Computed values

[PW91] elemental sodium(001) slab (space group Pm-3n), 14.1 Å thick film (remark: doubtful: it includes the strain energy of another functional's geometry): surface energy = 0.21 J/m²; vs lab value: Na (bcc, Im-3m): mean surface energy = 0.273 J/m² (polycrystal, ultrasonic measurement)
[RPBE] ordered Ga0.2Al0.8As(100) slab (space group Imm2), 6.1 Å thick film (remark: doubtful: it includes the strain energy of another functional's geometry): surface energy = 0.66 J/m²
[r²SCAN+rVV10] TiTa2Al9 (space group C2/m): density of states within about 0.4 eV of the Fermi level = 0.243 states/eV per atom
[rigid-ion Morse (force field)] Mg3Zn2O5 (space group Immm), (010) surface, 4.3 Å film: surface energy = 1.05 J/m²